| formula | symmetry | case | method | change in net magnetic moment per vacancy [μ_B] |
|---|---|---|---|---|
| stannite GaZn₂CuSe₄ | I-42m, No. 121 | point defect V(Se)[0] | r²SCAN | 0.00 |
| L21 InAu₂Sc | - | point defect V(Sc)[0] | r²SCAN | 0.00 |
| orthorhombic Bi₂SiO₅ | Cmc2₁, No. 36 | point defect V(O)[0] | r2SCANh | 0.00 |
| SnCu₂Rb₂Te₄ | Fmm2, No. 42 | point defect V(Cu)[0] | r2SCAN+rVV10 | 0.00 |